DFT results

crystal  space group  theory  remark  formation energy [eV per atom]
orthorhombic Hf₆NbCr₂In₃  Cmmm  LDA  doubtful: it includes the strain energy of another functional's geometry  -0.09
tetragonal Mg₃BN₃  P4/mmm  PBEsol  -  -0.87
trigonal RbLi₂ScSb₂  P3̄m1  LDA  -  -0.76
Y4Se3STe2  C2  PBEsol  -  -1.77
monoclinic PbNb₂O₆  C2/m  TM  doubtful: it includes the strain energy of another functional's geometry  -2.43
trigonal Hf₃MoAl₂  P3̄m1  MACE-MPA-0 (machine-learned potential)  -  -0.31
tetragonal K₅InO₂S  P4/mmm  SCAN+rVV10  -  -1.16
tetragonal MnPtCu₂  I4/mmm  PET-OMat-S (machine-learned potential)  -  -0.19
orthorhombic BSeF  Amm2  PET-MAD-S 1.6+D3(BJ) (machine-learned potential)  -  -1.37
RhPtZnSn  Pmmm  r2SCAN+D3(BJ)-ATM  -  -0.48
Ta2RuV2N5  P3m1  PBEsol  -  -0.87
monoclinic K₂HgBr₃Cl  Cm  r2SCAN  -  -1.50